First-principles data

Within r2SCAN, GaSr2 [Cmcm] is found to have a η_Q(Ga) of 0.57.
AlAu6Ba2Si [Immm] was studied in r2SCAN, where its η_Q(Si) equals 0.01.
Within r2SCAN, IrRhCo [Imm2] is found to have a η_Q(Rh) of 0.55.
Within r2SCAN, La2Rh2Ir3B4 [Fmmm] is found to have a η_Q(Rh) of 0.19.